First-principles data

| Formula | Symmetry | Theory | CIE 1976 lightness | Color coordinate a* | CIE 1976 b* coordinate | C* (CIELAB color) |
|---|---|---|---|---|---|---|
| Pd$_2$YGe$_2$ | P4/nmm, #129 | DFT (r2SCAN) | 76 | 7 | 11 | 13 |
| IrZrSi | P$\bar{6}$2m, #189 | DFT (r2SCAN) | 77 | -2 | 4 | 4 |
| Zn$_4$Pd$_2$Ca$_3$ | C2/m, #12 | DFT (r2SCAN) | 87 | -4 | 9 | 9 |
| Ga$_2$ZrSc | Amm2, #38 | DFT (r2SCAN) | 73 | 2 | 8 | 8 |
| GaAu$_5$Mg | P4/mmm, #123 | DFT (r2SCAN) | 90 | -2 | 15 | 15 |
| Pt$_3$Rh$_2$Ta$_3$ | Immm, #71 | DFT (r2SCAN) | 81 | 0.00 | 2 | 2 |
| γ′-Co$_3$Ti | - | DFT (r2SCAN) | 85 | -3 | 3 | 4 |
| Sn$_6$IrY$_2$ | Cmmm, #65 | DFT (r2SCAN) | 76 | 1 | 2 | 2 |
| SnZn$_4$Ag$_3$Sr$_2$ | P$\bar{4}$m2, #115 | DFT (r2SCAN) | 88 | -5 | 7 | 8 |
| AlCaLiSi$_2$ | I$\bar{4}$m2, #119 | DFT (r2SCAN) | 74 | 1 | -3 | 3 |
| Pd$_6$Mg$_2$B | Fm$\bar{3}$m, #225 | DFT (r2SCAN) | 83 | -2 | 2 | 3 |
| InIrSm | P$\bar{6}$2m, #189 | DFT (r2SCAN) | 75 | 2 | -6 | 6 |
| Sn$_4$Ag$_3$PtBa$_2$ | P$\bar{4}$m2, #115 | DFT (r2SCAN) | 74 | 10 | 3 | 11 |
| Ga$_2$CuMg$_2$ | C2/m, #12 | DFT (r2SCAN) | 82 | 2 | -9 | 9 |
| tetragonal CuZr$_2$ | - | DFT (r2SCAN) | 81 | -3 | -5 | 6 |
| Al$_8$Au$_4$BaSi | I4/mmm, #139 | DFT (r2SCAN) | 68 | 1 | -5 | 5 |